First-principles data

HfTa<sub>3</sub>N<sub>6</sub> (P2<sub>1</sub>/m), (101) surface
functional: DFT (r2SCAN)
E<sub>vac</sub> − E<sub>F</sub>: 4.98 eV